Calculated properties

Task: estimate the GGA-PBE result for Ca₆N₂AsP (Pmn2₁) (remark: doubtful: it includes the strain energy of another functional's geometry).
Answer: mixing enthalpy with respect to Pnma Ca₃NAs and Pnma Ca₃NP 2.231 meV atom⁻¹